Simulation summary

Mo (Im-3m, No. 229), brittle cleavage on a (100) plane containing an interstitial hydrogen layer, H areal density 5.03 nm⁻², i.e. 1 per 2 in-plane primitive cells, uncharged cell, interlayer spacing 1.58 Å at the cut by PBEsol on rescaled r2SCAN geometries (remark: may be of another magnetic state) → E_seg per H atom (bulk → relaxed cleavage surface, negative values weaken cohesion) -1.31 eV, relative change in relaxed work of separation with respect to the pure crystal -15.1 %
amorphous indium-gallium oxide (1:5 In:Ga), O atom (bonded to 3 Ga; 3.16 Å from the defect) at an O vacancy holding two H (charge +2; as one H on metal and a hydroxyl; the missing O was bonded to 3 Ga; nearest metals Ga at 1.9 Å, Ga at 2.2 Å, Ga at 2.3 Å, In at 3.5 Å and Ga at 3.7 Å) by LAK on r2SCAN geometries (remark: such values missed their lab check; a learned potential made the glass) → ¹⁷O quadrupole coupling constant (C_Q) 5.28 MHz